Computed values

r2SCAN+rVV10 predicts that perovskite BaTiO₃ with 1 Ba replaced by Ca and 1 Ti by Hf in a supercell of 8 formula units (single quasirandom atomic arrangement, relaxed to σij = 0) (remark: not checked against measurements) has an E − 0.875 E(perovskite BaTiO₃) − 0.125 E(perovskite CaHfO₃) of 53.8 meV per formula unit.